Simulation summary

With r2SCAN+rVV10, we obtain for a surface Zr atom (bonded to 6 O, and to S of the adsorbate; 1.6 Å below the adsorbate-free surface's top heavy atom) beside intact adsorbed MeSH on (-111)-oriented monoclinic ZrO$_{2}$ after surface hydroxylation (4.5 × 10¹⁴ OH/cm² in bridging sites) (coverage 0.75 per nm²) (remark: at best metastable, as a reacted form is lower) a minimum Zr–O bond length of 2.03 angstrom, a Zr-O bond length (max) of 2.33 angstrom and a Zr(surface)-S(adsorbate) bond distance of 2.85 angstrom.